First-principles data

At the HSE06@PBE level, ordered In0.5Ga0.25Al0.25N (11-20) in P3m1, #156 (6.7-Å-thick slab) shows a theoretical electronic band gap of 1.9 eV. At the DFT-LDA level, a (100) film of Y2Ni2Ge (about 8 Å thick (on the ordered crystal's own axes), with Cu for the outermost Ni) shows a theoretical electronic band gap of 0.0 eV. According to DFT (PBE), the (11-20) surface of SnCdSeTe in R3m (4.3 Å film) has an E_vac − E_VBM of 5.1 eV. According to r2SCAN meta-GGA, rutile vanadium(IV) oxide has a N(E) within ~0.4 eV of E_F of 0.725 states/eV per atom. According to DFT-LDA, neutral V_Cu in TiCu in P4/nmm, #129 (32-atom supercell at -1.5% (001) epitaxial strain) has a mean outward relaxation of the nearest neighbours around the defect of -0.025 Å and a largest host-atom relaxation distance of 0.070 Å. According to SevenNet-0 (machine-learned potential), neutral Al_Sb (next to 4 Al) in ordered Ga0.4Al0.6Sb in Imm2, #44 (30-atom simulation cell, with respect to the elemental phases) has a defect formation enthalpy ΔH_f of 1.5 eV. At the RPBE level, elemental potassium (111) in Im-3m, #229 (12.2-Å-thick slab) (remark: doubtful: it includes the strain energy of another functional's geometry) shows a surface formation energy of 0.1 J m-2. As measured, K (Im-3m) has a mean surface energy of 0.12 J/m². At the rSCAN level, zinc-blende cadmium monoxide (110) (10.8-Å-thick slab) shows a theoretical smallest valence-to-conduction band gap at the same k-point of 0.657 eV. In experiments on bulk CdO (rock salt, Fm-3m), the smallest direct gap is 2.3 eV. According to DFT (PBE), RuNi (11-20) in R-3m, #166 (7.9-Å-thick slab) has a surface formation energy of 2.5 J m-2. At the PET-OMAD-S (machine-learned potential) level, TaW2Mo2 in Fmm2 shows an average volume per atom of 16 A^3/atom. At the DFT (PBE) level, Ge_Sn in ordered Sn0.2Si0.8C in P3m1, #156 (substituted fraction x = 1/4) shows a theoretical widest band gap in the vicinity of the Fermi level of 1.100 eV and a theoretical HOMO-LUMO gap of 1.100 eV. At the r2SCAN meta-GGA level, Pb_Nb in TaNb2C3 in P-3m1, #164 (substituted fraction x = 1/8) shows a N(E) within ~0.4 eV of E_F of 0.335 states/eV per atom. According to PET-OMat-S (machine-learned potential), the (11-20) surface of WRu in R-3m (5.5 Å film) has a surface formation energy of 2.6 J m-2. At the SCAN level, copper indium disulfide in P63/mmc, #194 shows a theoretical widest band gap in the vicinity of the Fermi level of 1.269 eV and a theoretical HOMO-LUMO gap of 1.269 eV. Experimentally, CuInS2 (chalcopyrite, I-42d) has a band gap of 1.55 eV. At the PET-MAD-S 1.6 (machine-learned potential) level, Se_Te (site 2 of 3) in ordered PtTe1.75S0.25 in P3, #143 (substituted fraction x = 1/21) (remark: doubtful: it includes the strain energy of another functional's geometry) shows a substitution energy of 0.1 eV. At the DFT-LDA level, VGe3 in Pm-3n shows a N(E) within ~0.4 eV of E_F of 0.731 states/eV per atom, a spin polarization near the Fermi level of -17.34 % and a highest spin moment of any atom of 1.211 μ_B. According to r2SCAN meta-GGA, Cd2HgZn2Te5 in Cm has a formation energy of -0.5 eV/atom. At the DFT-LDA level, a film with its surfaces parallel to the (11-20) planes of NiCu (approximately 7 Å thick, {110} in cubic notation, with ruthenium replacing the outermost copper) shows a WF of 4.5 eV. At the DFT (PBEsol) level, Hf3Ru3BiP2 in P-6, #174 shows an average volume per atom of 16 A^3/atom. At the DFT (PBEsol) level, neutral Hf_Ti in ordered PbHf0.5Ti0.5O3 in Pmm2, #25 (40-atom simulation cell, with respect to the elemental phases) (remark: doubtful) shows a defect formation enthalpy ΔH_f of -0.8 eV. At the HSE06 hybrid DFT level, Cd2ZrTiO6 in R3 (remark: doubtful: it includes the strain energy of another functional's geometry) shows an E_mix (ref. CdZrO3 and CdTiO3, both R32) of -1.152 meV/atom. According to DFT (PBEsol), GaAlO3 (0001) in R-3, #148 (8.8-Å-thick slab) has a surface formation energy of 1.1 J m-2. At the DFT (PBE) level, the (110) surface of Heusler TiAlRu2 in Fm-3m (6.4 Å film) shows a WF of 4.6 eV. At the DFT (PBEsol) level, SnCSi6 in R3m, #160 shows a N(E) within ~0.2 eV of E_F of 0.110 states/eV per atom.